Calculated properties

Within optB88-vdW//rev-vdW-DF2, Ta(CH₃)₂(NH₂)Cl₂* → Ta(CH₃)₂(NH)Cl₂* + H* on the N-terminated ε-TaN(101̄1) surface (remark: the same calculation in rev-vdW-DF2 missed its lab check; a reactant or product has no intact minimum) is found to have an E_a from the adsorbed reactant of 1.18 eV.
the surface reaction CHCHCHCCH_ads → CHCHCH_ads + CHC_ads on TaSi₂(101̄2), Si termination was studied in optB88-vdW//rev-vdW-DF2 (remark: the same calculation in rev-vdW-DF2 missed its lab check), where its E_a from the adsorbed reactant equals 1.33 eV.